With one-shot HSE06 on r2SCAN+rVV10 orbitals and geometries, we obtain for an m-ZrO2 (-101) slab in vacuum (P21/c, 8 cation layers) (with 4 H2O taken up on each face per 35 Å² cell) (remark: not checked against measurements) an energy relative to the bulk monoclinic (P21/c) phase and free H2O at 0 K of -124.0 meV per cation.